DFT results

MoAs (space group I41md) | PET-OMAD-S (machine-learned potential) | elastic stiffness constant C44 66.48 GPa
Ni2Au2CdGe (space group P-6m2) | PET-OMat-S (machine-learned potential) | elastic stiffness constant C44 7.63 GPa | VRH Poisson's ratio 0.433 | polycrystalline longitudinal elastic wave velocity v_l 3.552 km/s | v_t (polycrystal) 1.220 km/s | θ_D from the mean sound velocity 165.6 K
InAlO3 (space group R3) | SevenNet-0 (machine-learned potential) | elastic stiffness constant C44 53.39 GPa | VRH Poisson's ratio 0.280 | polycrystalline longitudinal elastic wave velocity v_l 6.588 km/s | v_t (polycrystal) 3.641 km/s | θ_D from the mean sound velocity 539.9 K
Fe2Ni3Ag3 (space group P4mm) | EAM (force field) (remark: doubtful: it relaxed to a cell whose proportions differ from the given one's by over 8%) | elastic stiffness constant C44 73.28 GPa
ZnGeN2 (space group R3m) | MACE-MPA-0 (machine-learned potential) | elastic stiffness constant C44 63.14 GPa
HgZnS2 (space group P3m1) | MACE-MPA-0+D3(BJ) (machine-learned potential) | elastic stiffness constant C44 14.80 GPa | VRH Poisson's ratio 0.369 | polycrystalline longitudinal elastic wave velocity v_l 3.804 km/s | v_t (polycrystal) 1.735 km/s | θ_D from the mean sound velocity 206.0 K
fluorite-type CoSi2 (space group Fm-3m) | GGA-PBEsol | elastic stiffness constant C44 93.17 GPa | VRH Poisson's ratio 0.333 | polycrystalline longitudinal elastic wave velocity v_l 7.568 km/s | v_t (polycrystal) 3.784 km/s | θ_D from the mean sound velocity 544.6 K; vs experiment: C44 = 84 GPa (single crystal, 298 K, ultrasonic), Debye temperature = 520 K (calorimetric, low-temperature specific heat)
CGeSi14 (space group P-42m) | GFN1-xTB (tight binding) | elastic stiffness constant C44 61.02 GPa
WGeSi (space group I4mm) | PET-MAD-S 1.6 (machine-learned potential) | elastic stiffness constant C44 153.5 GPa | VRH Poisson's ratio 0.182 | polycrystalline longitudinal elastic wave velocity v_l 5.933 km/s | v_t (polycrystal) 3.700 km/s | θ_D from the mean sound velocity 501.5 K
LiAgS (space group F-43m) | PBE+D3(BJ) | elastic stiffness constant C44 18.74 GPa | VRH Poisson's ratio 0.358 | polycrystalline longitudinal elastic wave velocity v_l 4.256 km/s | v_t (polycrystal) 2.003 km/s | θ_D from the mean sound velocity 260.8 K
In3GaSe4 (space group P3m1) | PET-OMat-S+D3(BJ) (machine-learned potential) | elastic stiffness constant C44 6.58 GPa | VRH Poisson's ratio 0.297
SnZr5N8 (space group R-3m) | MACE-MPA-0 (machine-learned potential) | elastic stiffness constant C44 41.73 GPa | VRH Poisson's ratio 0.339 | polycrystalline longitudinal elastic wave velocity v_l 6.215 km/s | v_t (polycrystal) 3.071 km/s | θ_D from the mean sound velocity 427.8 K
MgSnCSe (space group R3m) | GGA-PBEsol | elastic stiffness constant C44 6.84 GPa | VRH Poisson's ratio 0.357 | polycrystalline longitudinal elastic wave velocity v_l 3.975 km/s | v_t (polycrystal) 1.874 km/s | θ_D from the mean sound velocity 225.4 K
YLuO3 (space group P-3m1) | SevenNet-0 (machine-learned potential) | elastic stiffness constant C44 75.17 GPa
9R-ZnS (space group R3m) | MACE-MPA-0 (machine-learned potential) | elastic stiffness constant C44 26.18 GPa
Bi3AlO6 (space group R3) | SevenNet-0 (machine-learned potential) (remark: doubtful: the cell is unstable against strain in DFT) | elastic stiffness constant C44 23.01 GPa | VRH Poisson's ratio 0.410 | polycrystalline longitudinal elastic wave velocity v_l 3.475 km/s | v_t (polycrystal) 1.357 km/s | θ_D from the mean sound velocity 188.0 K